Relaxed structures from a DFT study of these cases:
- a 2-atom Sn cluster on bare β-Si3N4(0001)
- a single Sn adatom on bare β-Si3N4(0001)
- a 3-atom Sn cluster on bare β-Si3N4(0001)
- a 4-atom Sn cluster on bare β-Si3N4(0001)
- a 5-atom Sn cluster on bare β-Si3N4(0001)
- a 6-atom Sn cluster on bare β-Si3N4(0001)

They can include metastable forms and reference structures, such as a clean host or a free molecule. Learned potentials proposed many of the starting structures, and made any amorphous part.

A slab (H18N60Si45Sn), relaxed in r2SCAN+rVV10 with the first 60 atoms held:
124
Lattice="13.1581 0 0 -6.5791 11.3953 0 0 0 25.8" pbc="T T F"
H 10.907 0.976 2
H 6.859 1.36 2
H 1.971 1.461 2
H 4.328 4.775 2
H 0.28 5.159 2
H 8.55 5.26 2
H -2.251 8.573 2
H 6.859 8.957 2
H 1.971 9.058 2
H 4.547 1.866 2.36
H -0.658 2.726 2.36
H 9.269 3.005 2.36
H -2.032 5.664 2.36
H 5.922 6.525 2.36
H 2.69 6.803 2.36
H 4.547 9.463 2.36
H -0.657 10.323 2.36
H -3.889 10.601 2.36
N 8.772 0 3.197
Si 10.487 0.212 3.197
Si 7.731 1.379 3.197
Si 1.52 2.207 3.197
N -0.204 2.392 3.197
N 4.609 2.426 3.197
N 8.752 2.779 3.197
N 2.193 3.798 3.197
Si 3.908 4.011 3.197
Si 1.152 5.177 3.197
Si 8.099 6.006 3.197
N -1.97 6.225 3.197
N 6.376 6.19 3.197
N 2.173 6.577 3.197
N -4.386 7.597 3.197
Si -2.672 7.809 3.197
Si 7.731 8.975 3.197
Si 1.52 9.804 3.197
N -0.204 9.989 3.197
N 4.609 10.023 3.197
N -4.406 10.375 3.197
N 4.386 0 4.649
N 10.985 1.02 4.649
N 1.97 1.372 4.649
N 6.782 1.406 4.649
Si 5.059 1.591 4.649
Si -1.152 2.42 4.649
Si 9.251 3.586 4.649
N -2.193 3.798 4.649
N 4.406 4.818 4.649
N 0.203 5.205 4.649
N 8.549 5.171 4.649
Si -1.52 5.39 4.649
Si 5.427 6.218 4.649
Si 2.672 7.384 4.649
N 4.386 7.597 4.649
N -2.173 8.617 4.649
N 1.97 8.969 4.649
N 6.782 9.003 4.649
Si 5.059 9.188 4.649
Si -1.152 10.017 4.649
Si -3.908 11.183 4.649
Si 10.506 0.189 6.073
Si 7.751 1.4 6.064
Si 1.496 2.212 6.073
N -0.231 2.352 6.113
N 4.655 2.418 6.112
N 8.743 2.815 6.112
N 2.191 3.804 6.117
Si 3.923 3.986 6.096
Si 1.165 5.205 6.076
Si 8.078 6.003 6.095
N -1.922 6.209 6.12
N 6.354 6.178 6.1
N 2.153 6.626 6.114
N -4.378 7.594 6.127
Si -2.649 7.779 6.075
Si 7.75 8.995 6.071
Si 1.486 9.806 6.071
N -0.236 9.953 6.115
N 4.662 10.021 6.113
N -4.422 10.418 6.114
N 2.199 11.393 6.117
N 6.819 1.3 7.527
N 2.047 1.45 7.544
N 4.331 4.84 7.545
Si 5.359 6.233 7.543
N 6.813 8.901 7.544
N 2.011 9.044 7.547
N 4.387 0.001 7.596
N 10.901 1.028 7.555
Si 5.085 1.584 7.625
Si -1.156 2.401 7.642
Si 9.254 3.603 7.632
N 10.97 3.787 7.602
N 0.246 5.131 7.558
N 8.586 5.218 7.563
Si -1.491 5.369 7.645
Si 2.652 7.417 7.635
N 4.366 7.623 7.577
N -2.253 8.622 7.551
Si 5.087 9.189 7.631
Si -1.176 10.004 7.641
Si -3.908 11.212 7.634
Si 7.951 1.442 8.773
Si 1.371 2.391 8.782
Si 1.409 5.251 8.796
Si -2.717 7.569 8.798
Si -5.192 9.049 8.777
Si 1.321 9.95 8.798
Si 3.873 11.359 8.794
N 6.345 6.193 8.936
N -0.212 2.378 9.029
N 4.746 2.441 9.024
N 8.731 2.816 9.034
Si 4.002 3.905 8.987
Si 8.007 6.028 8.961
N -1.962 6.18 9.042
N 2.183 6.633 9.043
N 4.655 9.987 9.046
N -4.403 10.416 9.03
N -0.257 9.978 9.051
N 2.235 3.805 9.267
N 8.767 7.593 9.264
N 2.195 11.384 9.26
Sn 6.088 4.731 10.468

A slab (H18N60Si45Sn), relaxed in r2SCAN+rVV10 with the first 60 atoms held:
124
Lattice="13.1581 0 0 -6.5791 11.3953 0 0 0 25.8" pbc="T T F"
H 10.907 0.976 2
H 6.859 1.36 2
H 1.971 1.461 2
H 4.328 4.775 2
H 0.28 5.159 2
H 8.55 5.26 2
H -2.251 8.573 2
H 6.859 8.957 2
H 1.971 9.058 2
H 4.547 1.866 2.36
H -0.658 2.726 2.36
H 9.269 3.005 2.36
H -2.032 5.664 2.36
H 5.922 6.525 2.36
H 2.69 6.803 2.36
H 4.547 9.463 2.36
H -0.657 10.323 2.36
H -3.889 10.601 2.36
N 8.772 0 3.197
Si 10.487 0.212 3.197
Si 7.731 1.379 3.197
Si 1.52 2.207 3.197
N -0.204 2.392 3.197
N 4.609 2.426 3.197
N 8.752 2.779 3.197
N 2.193 3.798 3.197
Si 3.908 4.011 3.197
Si 1.152 5.177 3.197
Si 8.099 6.006 3.197
N -1.97 6.225 3.197
N 6.376 6.19 3.197
N 2.173 6.577 3.197
N -4.386 7.597 3.197
Si -2.672 7.809 3.197
Si 7.731 8.975 3.197
Si 1.52 9.804 3.197
N -0.204 9.989 3.197
N 4.609 10.023 3.197
N -4.406 10.375 3.197
N 4.386 0 4.649
N 10.985 1.02 4.649
N 1.97 1.372 4.649
N 6.782 1.406 4.649
Si 5.059 1.591 4.649
Si -1.152 2.42 4.649
Si 9.251 3.586 4.649
N -2.193 3.798 4.649
N 4.406 4.818 4.649
N 0.203 5.205 4.649
N 8.549 5.171 4.649
Si -1.52 5.39 4.649
Si 5.427 6.218 4.649
Si 2.672 7.384 4.649
N 4.386 7.597 4.649
N -2.173 8.617 4.649
N 1.97 8.969 4.649
N 6.782 9.003 4.649
Si 5.059 9.188 4.649
Si -1.152 10.017 4.649
Si -3.908 11.183 4.649
Si 10.496 0.19 6.072
Si 7.739 1.406 6.078
Si 1.493 2.214 6.074
N -0.235 2.369 6.111
N 4.645 2.408 6.107
N 8.737 2.827 6.118
N 2.186 3.808 6.117
Si 3.929 3.975 6.106
Si 1.17 5.204 6.075
Si 8.085 6.016 6.066
N -1.924 6.216 6.12
N 6.368 6.188 6.092
N 2.163 6.627 6.119
N -4.379 7.603 6.123
Si -2.647 7.787 6.077
Si 7.752 9.01 6.071
Si 1.482 9.801 6.074
N -0.237 9.944 6.117
N 4.652 10.015 6.114
N -4.417 10.418 6.114
N 2.19 11.389 6.119
N 10.891 1.038 7.542
N 6.808 1.317 7.537
N 2.02 1.437 7.534
N 4.36 4.816 7.528
Si 5.39 6.177 7.539
N 6.819 8.937 7.549
N 4.388 0.008 7.592
Si -1.168 2.408 7.639
Si 9.247 3.614 7.644
N -2.192 3.811 7.598
N 0.259 5.201 7.572
N 8.552 5.244 7.563
Si 2.687 7.417 7.613
N 4.402 7.605 7.614
N -2.264 8.631 7.553
N 2.008 9.024 7.562
Si 5.091 9.2 7.633
Si -1.182 10.017 7.641
Si -3.899 11.226 7.633
Si 5.058 1.615 7.661
Si -1.489 5.388 7.651
Si 7.913 1.49 8.803
Si 1.353 2.375 8.781
Si 1.437 5.192 8.794
Si 7.888 6.185 8.798
Si -2.724 7.581 8.797
Si -5.203 9.095 8.795
Si 1.319 9.977 8.794
Si 3.853 11.387 8.793
N -0.235 2.353 9.024
N 4.709 2.449 9.039
N 8.751 2.835 9.046
N -1.971 6.194 9.049
N 6.281 6.223 9.019
N -0.258 9.963 9.047
N 4.624 10.001 9.036
N -4.378 10.436 9.046
Si 4.08 3.966 9.105
N 2.315 6.557 9.052
N 8.756 0.02 9.26
N 2.207 3.767 9.262
N 8.745 7.611 9.271
Sn 4.332 6.256 10.458

A slab (H18N60Si45Sn), relaxed in PBEsol with the first 60 atoms held:
124
Lattice="13.1581 0 0 -6.5791 11.3953 0 0 0 25.8" pbc="T T F"
H 10.907 0.976 2
H 6.859 1.36 2
H 1.971 1.461 2
H 4.328 4.775 2
H 0.28 5.159 2
H 8.55 5.26 2
H -2.251 8.573 2
H 6.859 8.957 2
H 1.971 9.058 2
H 4.547 1.866 2.36
H -0.658 2.726 2.36
H 9.269 3.005 2.36
H -2.032 5.664 2.36
H 5.922 6.525 2.36
H 2.69 6.803 2.36
H 4.547 9.463 2.36
H -0.657 10.323 2.36
H -3.889 10.601 2.36
N 8.772 0 3.197
Si 10.487 0.212 3.197
Si 7.731 1.379 3.197
Si 1.52 2.207 3.197
N -0.204 2.392 3.197
N 4.609 2.426 3.197
N 8.752 2.779 3.197
N 2.193 3.798 3.197
Si 3.908 4.011 3.197
Si 1.152 5.177 3.197
Si 8.099 6.006 3.197
N -1.97 6.225 3.197
N 6.376 6.19 3.197
N 2.173 6.577 3.197
N -4.386 7.597 3.197
Si -2.672 7.809 3.197
Si 7.731 8.975 3.197
Si 1.52 9.804 3.197
N -0.204 9.989 3.197
N 4.609 10.023 3.197
N -4.406 10.375 3.197
N 4.386 0 4.649
N 10.985 1.02 4.649
N 1.97 1.372 4.649
N 6.782 1.406 4.649
Si 5.059 1.591 4.649
Si -1.152 2.42 4.649
Si 9.251 3.586 4.649
N -2.193 3.798 4.649
N 4.406 4.818 4.649
N 0.203 5.205 4.649
N 8.549 5.171 4.649
Si -1.52 5.39 4.649
Si 5.427 6.218 4.649
Si 2.672 7.384 4.649
N 4.386 7.597 4.649
N -2.173 8.617 4.649
N 1.97 8.969 4.649
N 6.782 9.003 4.649
Si 5.059 9.188 4.649
Si -1.152 10.017 4.649
Si -3.908 11.183 4.649
Si 10.496 0.195 6.081
Si 7.736 1.404 6.086
Si 1.497 2.212 6.081
N -0.234 2.369 6.118
N 4.645 2.409 6.113
N 8.736 2.826 6.124
N 2.186 3.809 6.129
Si 3.929 3.98 6.114
Si 1.165 5.204 6.083
Si 8.089 6.014 6.075
N -1.923 6.216 6.127
N 6.37 6.188 6.098
N 2.162 6.627 6.125
N -4.378 7.603 6.138
Si -2.646 7.791 6.085
Si 7.748 9.008 6.079
Si 1.485 9.799 6.082
N -0.236 9.941 6.123
N 4.653 10.017 6.12
N -4.418 10.418 6.12
N 2.191 11.389 6.133
N 6.8 1.31 7.545
N 2.029 1.434 7.541
N 4.356 4.819 7.542
Si 5.394 6.178 7.55
N 4.39 0.01 7.6
N 10.89 1.047 7.551
N -2.19 3.811 7.608
N 0.256 5.2 7.585
N 8.558 5.239 7.573
Si 2.687 7.409 7.623
N 4.404 7.607 7.627
N -2.266 8.64 7.562
N 6.813 8.933 7.559
N 2.015 9.023 7.571
Si 5.083 9.208 7.645
Si -3.898 11.216 7.642
Si 5.05 1.622 7.673
Si -1.158 2.413 7.65
Si 9.248 3.604 7.655
Si -1.495 5.394 7.663
Si -1.173 10.022 7.651
Si 7.906 1.491 8.818
Si 1.361 2.378 8.79
Si 1.446 5.183 8.804
Si 7.893 6.187 8.81
Si -2.727 7.584 8.809
Si -5.2 9.094 8.807
Si 1.32 9.983 8.804
Si 3.848 11.392 8.804
N 6.279 6.223 9.043
N -0.234 2.358 9.05
N 4.718 2.449 9.066
N 8.757 2.835 9.073
Si 4.091 3.976 9.131
N -1.976 6.189 9.076
N 2.318 6.56 9.077
N -0.263 9.966 9.075
N 4.62 9.999 9.063
N -4.37 10.439 9.074
N 8.753 0.024 9.295
N 2.222 3.763 9.297
N 8.746 7.613 9.307
Sn 4.331 6.279 10.465

A slab (H18N60Si45Sn), relaxed in rev-vdW-DF2 with the first 60 atoms held:
124
Lattice="13.1581 0 0 -6.5791 11.3953 0 0 0 25.8" pbc="T T F"
H 10.907 0.976 2
H 6.859 1.36 2
H 1.971 1.461 2
H 4.328 4.775 2
H 0.28 5.159 2
H 8.55 5.26 2
H -2.251 8.573 2
H 6.859 8.957 2
H 1.971 9.058 2
H 4.547 1.866 2.36
H -0.658 2.726 2.36
H 9.269 3.005 2.36
H -2.032 5.664 2.36
H 5.922 6.525 2.36
H 2.69 6.803 2.36
H 4.547 9.463 2.36
H -0.657 10.323 2.36
H -3.889 10.601 2.36
N 8.772 0 3.197
Si 10.487 0.212 3.197
Si 7.731 1.379 3.197
Si 1.52 2.207 3.197
N -0.204 2.392 3.197
N 4.609 2.426 3.197
N 8.752 2.779 3.197
N 2.193 3.798 3.197
Si 3.908 4.011 3.197
Si 1.152 5.177 3.197
Si 8.099 6.006 3.197
N -1.97 6.225 3.197
N 6.376 6.19 3.197
N 2.173 6.577 3.197
N -4.386 7.597 3.197
Si -2.672 7.809 3.197
Si 7.731 8.975 3.197
Si 1.52 9.804 3.197
N -0.204 9.989 3.197
N 4.609 10.023 3.197
N -4.406 10.375 3.197
N 4.386 0 4.649
N 10.985 1.02 4.649
N 1.97 1.372 4.649
N 6.782 1.406 4.649
Si 5.059 1.591 4.649
Si -1.152 2.42 4.649
Si 9.251 3.586 4.649
N -2.193 3.798 4.649
N 4.406 4.818 4.649
N 0.203 5.205 4.649
N 8.549 5.171 4.649
Si -1.52 5.39 4.649
Si 5.427 6.218 4.649
Si 2.672 7.384 4.649
N 4.386 7.597 4.649
N -2.173 8.617 4.649
N 1.97 8.969 4.649
N 6.782 9.003 4.649
Si 5.059 9.188 4.649
Si -1.152 10.017 4.649
Si -3.908 11.183 4.649
Si 10.496 0.194 6.086
Si 7.736 1.404 6.092
Si 1.496 2.211 6.087
N -0.236 2.369 6.124
N 4.645 2.408 6.119
N 8.737 2.827 6.13
N 2.187 3.808 6.133
Si 3.932 3.981 6.121
Si 1.166 5.205 6.09
Si 8.087 6.013 6.081
N -1.923 6.215 6.133
N 6.367 6.187 6.104
N 2.164 6.628 6.131
N -4.379 7.602 6.136
Si -2.646 7.79 6.091
Si 7.748 9.008 6.085
Si 1.484 9.797 6.089
N -0.238 9.941 6.129
N 4.653 10.015 6.126
N -4.418 10.419 6.126
N 2.19 11.387 6.132
N 4.389 0.007 7.607
N 10.889 1.039 7.564
N 6.805 1.314 7.557
N 2.024 1.436 7.555
N -2.191 3.81 7.616
N 4.358 4.814 7.558
N 0.259 5.199 7.596
N 8.555 5.24 7.583
Si 5.394 6.175 7.561
Si 2.684 7.411 7.634
N 4.403 7.606 7.635
N -2.264 8.633 7.574
N 6.818 8.939 7.572
N 2.009 9.024 7.584
Si 5.056 1.619 7.683
Si -1.162 2.406 7.66
Si 9.245 3.607 7.665
Si -1.491 5.392 7.673
Si 5.087 9.207 7.655
Si -1.176 10.016 7.661
Si -3.901 11.22 7.652
Si 10.434 0.005 8.838
Si 1.359 2.364 8.825
Si 1.429 5.187 8.84
Si 7.901 6.17 8.846
Si -2.714 7.592 8.844
Si -5.214 9.098 8.841
Si 1.321 9.967 8.839
Si 7.889 1.496 8.853
N -0.24 2.356 9.066
N 4.726 2.442 9.084
N 8.758 2.835 9.088
N -1.977 6.183 9.092
N 6.283 6.231 9.055
N 2.316 6.56 9.092
N -0.267 9.967 9.091
N 4.616 9.994 9.078
N -4.365 10.438 9.089
Si 4.097 3.971 9.157
N 8.75 0.023 9.309
N 2.216 3.762 9.315
N 8.748 7.613 9.322
Sn 4.337 6.279 10.516

A slab (H18N60Si45Sn2), relaxed in r2SCAN+rVV10 with the first 60 atoms held:
125
Lattice="13.1581 0 0 -6.5791 11.3953 0 0 0 25.8" pbc="T T F"
H 10.907 0.976 2
H 6.859 1.36 2
H 1.971 1.461 2
H 4.328 4.775 2
H 0.28 5.159 2
H 8.55 5.26 2
H -2.251 8.573 2
H 6.859 8.957 2
H 1.971 9.058 2
H 4.547 1.866 2.36
H -0.658 2.726 2.36
H 9.269 3.005 2.36
H -2.032 5.664 2.36
H 5.922 6.525 2.36
H 2.69 6.803 2.36
H 4.547 9.463 2.36
H -0.657 10.323 2.36
H -3.889 10.601 2.36
N 8.772 0 3.197
Si 10.487 0.212 3.197
Si 7.731 1.379 3.197
Si 1.52 2.207 3.197
N -0.204 2.392 3.197
N 4.609 2.426 3.197
N 8.752 2.779 3.197
N 2.193 3.798 3.197
Si 3.908 4.011 3.197
Si 1.152 5.177 3.197
Si 8.099 6.006 3.197
N -1.97 6.225 3.197
N 6.376 6.19 3.197
N 2.173 6.577 3.197
N -4.386 7.597 3.197
Si -2.672 7.809 3.197
Si 7.731 8.975 3.197
Si 1.52 9.804 3.197
N -0.204 9.989 3.197
N 4.609 10.023 3.197
N -4.406 10.375 3.197
N 4.386 0 4.649
N 10.985 1.02 4.649
N 1.97 1.372 4.649
N 6.782 1.406 4.649
Si 5.059 1.591 4.649
Si -1.152 2.42 4.649
Si 9.251 3.586 4.649
N -2.193 3.798 4.649
N 4.406 4.818 4.649
N 0.203 5.205 4.649
N 8.549 5.171 4.649
Si -1.52 5.39 4.649
Si 5.427 6.218 4.649
Si 2.672 7.384 4.649
N 4.386 7.597 4.649
N -2.173 8.617 4.649
N 1.97 8.969 4.649
N 6.782 9.003 4.649
Si 5.059 9.188 4.649
Si -1.152 10.017 4.649
Si -3.908 11.183 4.649
N 8.762 0.009 6.112
Si 10.494 0.192 6.098
Si 7.743 1.41 6.075
Si 1.503 2.218 6.06
N -0.217 2.38 6.107
N 4.648 2.416 6.116
N 8.739 2.826 6.116
N 2.202 3.804 6.118
Si 3.932 3.986 6.075
Si 1.173 5.207 6.069
Si 8.066 6.007 6.073
N -1.918 6.221 6.114
N 6.341 6.151 6.116
N 2.157 6.626 6.12
N 8.77 7.59 6.107
Si -2.667 7.787 6.071
Si 7.738 8.995 6.098
Si 1.492 9.813 6.07
N -0.234 9.953 6.114
N 4.638 10.014 6.113
N -4.426 10.417 6.11
N 10.91 1.042 7.529
N 6.807 1.349 7.549
N 2.013 1.444 7.535
N 4.319 4.839 7.549
N 0.244 5.101 7.547
N 8.604 5.239 7.545
N -2.279 8.635 7.544
N 6.811 8.9 7.543
N 2.044 9.056 7.545
Si 5.073 1.57 7.637
Si -1.204 2.403 7.565
Si 9.244 3.615 7.637
N -2.187 3.808 7.613
Si -1.49 5.393 7.635
Si 5.413 6.218 7.644
Si 2.668 7.429 7.638
N 4.382 7.609 7.623
Si 5.095 9.182 7.603
Si -1.179 9.996 7.636
Si -3.923 11.185 7.63
N -2.205 11.39 7.597
Si 7.957 1.453 8.793
Si 1.382 2.364 8.782
Si 3.877 3.787 8.796
Si 1.374 5.29 8.791
Si 7.92 6.165 8.794
Si -2.719 7.561 8.78
Si 1.333 9.998 8.766
N -0.234 2.342 9.015
N 4.601 2.383 9.04
N 8.762 2.823 9.041
N -1.886 6.214 9.04
N 6.337 6.153 9.045
N 2.182 6.641 9.049
Si 7.791 9.038 8.999
N -0.246 9.955 9.028
N 4.746 10.129 9.003
N -4.511 10.46 9.019
Si 10.555 0.269 9.072
N 8.766 0.007 9.241
N 2.185 3.813 9.268
N -4.367 7.577 9.255
Sn 6.235 10.295 10.514
Sn 11.775 1.801 10.873

A slab (H18N60Si45Sn2), relaxed in PBEsol with the first 60 atoms held:
125
Lattice="13.1581 0 0 -6.5791 11.3953 0 0 0 25.8" pbc="T T F"
H 10.907 0.976 2
H 6.859 1.36 2
H 1.971 1.461 2
H 4.328 4.775 2
H 0.28 5.159 2
H 8.55 5.26 2
H -2.251 8.573 2
H 6.859 8.957 2
H 1.971 9.058 2
H 4.547 1.866 2.36
H -0.658 2.726 2.36
H 9.269 3.005 2.36
H -2.032 5.664 2.36
H 5.922 6.525 2.36
H 2.69 6.803 2.36
H 4.547 9.463 2.36
H -0.657 10.323 2.36
H -3.889 10.601 2.36
N 8.772 0 3.197
Si 10.487 0.212 3.197
Si 7.731 1.379 3.197
Si 1.52 2.207 3.197
N -0.204 2.392 3.197
N 4.609 2.426 3.197
N 8.752 2.779 3.197
N 2.193 3.798 3.197
Si 3.908 4.011 3.197
Si 1.152 5.177 3.197
Si 8.099 6.006 3.197
N -1.97 6.225 3.197
N 6.376 6.19 3.197
N 2.173 6.577 3.197
N -4.386 7.597 3.197
Si -2.672 7.809 3.197
Si 7.731 8.975 3.197
Si 1.52 9.804 3.197
N -0.204 9.989 3.197
N 4.609 10.023 3.197
N -4.406 10.375 3.197
N 4.386 0 4.649
N 10.985 1.02 4.649
N 1.97 1.372 4.649
N 6.782 1.406 4.649
Si 5.059 1.591 4.649
Si -1.152 2.42 4.649
Si 9.251 3.586 4.649
N -2.193 3.798 4.649
N 4.406 4.818 4.649
N 0.203 5.205 4.649
N 8.549 5.171 4.649
Si -1.52 5.39 4.649
Si 5.427 6.218 4.649
Si 2.672 7.384 4.649
N 4.386 7.597 4.649
N -2.173 8.617 4.649
N 1.97 8.969 4.649
N 6.782 9.003 4.649
Si 5.059 9.188 4.649
Si -1.152 10.017 4.649
Si -3.908 11.183 4.649
N 8.762 0.01 6.124
Si 10.495 0.197 6.106
Si 7.739 1.409 6.083
Si 1.508 2.215 6.069
N -0.216 2.378 6.113
N 4.65 2.417 6.123
N 8.737 2.827 6.123
N 2.203 3.804 6.132
Si 3.934 3.991 6.083
Si 1.17 5.204 6.077
Si 8.069 6.004 6.081
N 6.341 6.148 6.123
N -1.916 6.224 6.12
N 2.155 6.625 6.126
N 8.77 7.59 6.119
Si -2.667 7.792 6.079
Si 7.733 8.993 6.107
Si 1.496 9.811 6.078
N -0.233 9.952 6.12
N 4.639 10.016 6.119
N -4.427 10.416 6.116
N 10.906 1.049 7.54
N 2.019 1.439 7.545
N 6.802 1.346 7.56
Si 5.066 1.576 7.648
Si -1.197 2.408 7.575
Si 9.245 3.605 7.648
N -2.187 3.812 7.621
N 4.319 4.848 7.559
N 0.239 5.093 7.555
N 8.611 5.236 7.556
Si -1.496 5.4 7.646
Si 2.667 7.419 7.649
N 4.382 7.609 7.634
N -2.283 8.646 7.553
N 6.806 8.891 7.555
N 2.053 9.054 7.553
Si 5.087 9.188 7.616
Si -1.17 10.001 7.647
Si -3.924 11.175 7.642
N -2.205 11.391 7.607
Si 5.422 6.223 7.655
Si 7.963 1.447 8.805
Si 1.389 2.361 8.801
Si 3.873 3.79 8.808
Si 1.374 5.285 8.802
Si 7.923 6.169 8.805
Si -2.722 7.562 8.79
Si 1.337 10.003 8.774
N -0.236 2.352 9.036
Si 7.783 9.035 9.018
N 4.75 10.137 9.022
N -4.516 10.465 9.046
Si 10.561 0.285 9.096
N 4.597 2.378 9.067
N 8.775 2.82 9.07
N -1.882 6.213 9.067
N 6.334 6.158 9.073
N 2.186 6.642 9.075
N -0.249 9.958 9.055
N 8.773 0.005 9.275
N 2.185 3.813 9.305
N -4.367 7.58 9.291
Sn 6.243 10.318 10.528
Sn 11.789 1.81 10.899

A slab (H18N60Si45Sn2), relaxed in rev-vdW-DF2 with the first 60 atoms held:
125
Lattice="13.1581 0 0 -6.5791 11.3953 0 0 0 25.8" pbc="T T F"
H 10.907 0.976 2
H 6.859 1.36 2
H 1.971 1.461 2
H 4.328 4.775 2
H 0.28 5.159 2
H 8.55 5.26 2
H -2.251 8.573 2
H 6.859 8.957 2
H 1.971 9.058 2
H 4.547 1.866 2.36
H -0.658 2.726 2.36
H 9.269 3.005 2.36
H -2.032 5.664 2.36
H 5.922 6.525 2.36
H 2.69 6.803 2.36
H 4.547 9.463 2.36
H -0.657 10.323 2.36
H -3.889 10.601 2.36
N 8.772 0 3.197
Si 10.487 0.212 3.197
Si 7.731 1.379 3.197
Si 1.52 2.207 3.197
N -0.204 2.392 3.197
N 4.609 2.426 3.197
N 8.752 2.779 3.197
N 2.193 3.798 3.197
Si 3.908 4.011 3.197
Si 1.152 5.177 3.197
Si 8.099 6.006 3.197
N -1.97 6.225 3.197
N 6.376 6.19 3.197
N 2.173 6.577 3.197
N -4.386 7.597 3.197
Si -2.672 7.809 3.197
Si 7.731 8.975 3.197
Si 1.52 9.804 3.197
N -0.204 9.989 3.197
N 4.609 10.023 3.197
N -4.406 10.375 3.197
N 4.386 0 4.649
N 10.985 1.02 4.649
N 1.97 1.372 4.649
N 6.782 1.406 4.649
Si 5.059 1.591 4.649
Si -1.152 2.42 4.649
Si 9.251 3.586 4.649
N -2.193 3.798 4.649
N 4.406 4.818 4.649
N 0.203 5.205 4.649
N 8.549 5.171 4.649
Si -1.52 5.39 4.649
Si 5.427 6.218 4.649
Si 2.672 7.384 4.649
N 4.386 7.597 4.649
N -2.173 8.617 4.649
N 1.97 8.969 4.649
N 6.782 9.003 4.649
Si 5.059 9.188 4.649
Si -1.152 10.017 4.649
Si -3.908 11.183 4.649
N 8.762 0.009 6.126
Si 10.497 0.196 6.112
Si 7.739 1.41 6.089
Si 1.507 2.214 6.075
N -0.218 2.377 6.117
N 4.65 2.415 6.128
N 8.738 2.828 6.128
N 2.202 3.804 6.133
Si 3.934 3.99 6.089
Si 1.17 5.206 6.083
Si 8.068 6.004 6.087
N 6.34 6.149 6.129
N -1.915 6.221 6.127
N 2.157 6.628 6.132
N 8.77 7.59 6.119
Si -2.666 7.79 6.085
Si 7.733 8.995 6.113
Si 1.494 9.81 6.084
N -0.236 9.951 6.127
N 4.641 10.015 6.126
N -4.427 10.419 6.123
N 10.909 1.042 7.554
N 2.012 1.441 7.557
N 6.805 1.352 7.572
Si -1.196 2.404 7.584
N -2.187 3.809 7.631
N 4.32 4.841 7.571
N 0.244 5.102 7.567
N 8.604 5.236 7.567
N 4.383 7.61 7.643
N -2.279 8.635 7.566
N 6.812 8.898 7.569
N 2.044 9.056 7.567
Si 5.093 9.191 7.631
N -2.205 11.39 7.614
Si 5.068 1.575 7.657
Si 9.242 3.609 7.657
Si -1.49 5.398 7.656
Si 5.419 6.219 7.666
Si 2.666 7.424 7.66
Si -1.174 9.995 7.658
Si -3.927 11.179 7.655
Si 7.946 1.454 8.838
Si 1.393 2.348 8.835
Si 3.885 3.8 8.843
Si 1.36 5.291 8.837
Si 7.925 6.154 8.839
Si -2.71 7.567 8.824
Si 1.334 9.987 8.81
N -0.236 2.365 9.05
Si 7.778 9.04 9.046
N 4.748 10.13 9.047
Si 10.559 0.279 9.115
N 4.593 2.374 9.082
N 8.775 2.823 9.086
N -1.881 6.205 9.085
N 6.331 6.158 9.089
N 2.191 6.643 9.091
N -0.256 9.956 9.072
N -4.503 10.464 9.067
N 8.763 0.005 9.29
N 2.187 3.816 9.322
N -4.365 7.576 9.303
Sn 6.225 10.292 10.599
Sn 11.726 1.877 10.914
